DFT results

[PBEsol] (11-20) Cd2 Hg1 Mg1 Te4 surface (R3m), 4.6 Å film: electron affinity χ = 3.4 eV
[HSE12] H4 Ni1 Rb2, (100)-oriented film, about 9 Å thick (on the ordered crystal's own axes), with Cl for the outermost H: electron affinity χ = 3.1 eV
[HISS] S4 Se2 Sn3 (R3), nanosheet, 3 layers (remark: doubtful): electron affinity χ = 4.9 eV
[HSE06] (110) Cd1 O4 Rb2 Zn2 surface (C2/m), 6.5 Å film: electron affinity χ = 1.7 eV
[PBEsol] SrSeO4 (I41/a), (001) surface, 9.1 Å film: electron affinity χ = 3.5 eV
[PBEsol] (11-20) Ge1 O6 Si1 Sn1 surface (P312), 7.2 Å film (remark: doubtful: this method may have relaxed the cell to another structure than the given one): electron affinity χ = 6.2 eV
[TASK] HfZrSnS6 (R3), sheet, 3 layers: electron affinity χ = 5.6 eV
[PBEsol] (100) Cd2 Mg1 Se3 surface (C2/m), 11.8 Å film: electron affinity χ = 4.4 eV
[mTASK] (100) Co1 La1 N3 surface (P-1), 16.2 Å film: electron affinity χ = 1.4 eV
[HISS] (010) La2 Ni1 O6 Ru1 surface (P2_1/c), 5.6 Å film (remark: doubtful: the run may have ended in a false, metastable or unconverged electronic or spin state): electron affinity χ = 3.2 eV
[HISS+SOC] ScBiS3 (P21/m), (100) surface, 18.3 Å film: electron affinity χ = 6.4 eV
[HSE06] (11-20) layered LiRhO2 surface, 9.1 Å film: electron affinity χ = 3.9 eV